Ba$_{5}$Bi$_{5}$O$_{13}$ in C2 / DFT (r2SCAN) / ΔE$_{f}$: -2.01 eV atom⁻¹
Be$_{2}$Ge$_{2}$AsP$_{3}$ in C2 / hybrid DFT (HSE06) / ΔE$_{f}$: -0.32 eV atom⁻¹
Ca$_{4}$LaO(BO$_{3}$)$_{3}$ in Cm / DFT (r2SCAN) / ΔE$_{f}$: -3.22 eV atom⁻¹
Bi$_{2}$Sn$_{2}$O$_{7}$ in Cc / DFT (r2SCAN) / ΔE$_{f}$: -1.63 eV atom⁻¹
KNaGeO$_{3}$ in Pna2$_{1}$ / DFT (r2SCAN) / ΔE$_{f}$: -1.94 eV atom⁻¹
ordered Cd$_{0.75}$Zn$_{0.25}$S in P$\bar{4}$3m / hybrid DFT (HSE06) / ΔE$_{f}$: -0.81 eV atom⁻¹
Ag2ZrF7 in P21/c / r2SCAN+rVV10 / ΔE$_{f}$: -2.67 eV atom⁻¹
ordered ZnSe$_{0.25}$S$_{0.75}$ in I$\bar{4}$2m / hybrid DFT (HSE06) / ΔE$_{f}$: -0.94 eV atom⁻¹